{"compound": "FeAlSi", "space_group": "I4mm", "method": "r²SCAN+DMFT at 600 K with a fixed double counting, paramagnetic, with an assumed rate for phonons", "Seebeck coefficient at 600 K by DMFT [μV/K]": -64.4}